Simulation summary

compound  system  method  remark  result
the gas-phase ion-pair formation e⁻ + FeI(CO) → FeI⁻ + CO⁺ + e⁻  -  CCSD(T)//ωB97X-D3(BJ)  not checked against measurements  reaction threshold energy from thermochemistry at 0 K 13.92 eV
cyclo-[C(C(C)(CH2))CHCHC(CH2)CHCH] on Ru(0001)  -  r2SCAN+rVV10//rev-vdW-DF2  the same calculation in rev-vdW-DF2 missed its lab check  ΔE_form (ref. CH4(g) and H2(g)) 8.77 eV
slab model of the tetragonal Hf0.5Zr0.5O2 (112) surface (P42/nmc, free-standing, 8 cation layers)  Miller indices referred to a 3.6 × 3.6 × 5.2 Å cell, alternating Hf and Zr planes, 1 O each replaced by 2 Cl per surface per 37 Å² cell  r2SCAN+rVV10  not checked against measurements; the film left that phase as it relaxed, and what it became depends on the search  average Bader charge on the cations of cation plane 1, counting inwards from the surface (mean of the two sides) 2.60 e; average Bader charge on the cations of cation plane 2, counting inwards from the surface (mean of the two sides) 2.65 e; average Bader charge on the cations of cation plane 3, counting inwards from the surface (mean of the two sides) 2.67 e; average Bader charge on the cations of cation plane 4, counting inwards from the surface (mean of the two sides) 2.67 e
anatase TiO2 supercell of 16 formula units with 1 La and 1 Ta substituting for Ti  most favorable arrangement found, C2 symmetry, no external stress  r2SCAN+rVV10  not checked against measurements  length of the shortest cell axis 3.796 angstrom; length of the second-longest cell vector 3.796 angstrom; length of the longest cell axis 10.029 angstrom; volume per f.u. 36.13 Å3; largest atomic shift from an ideal position 0.67 angstrom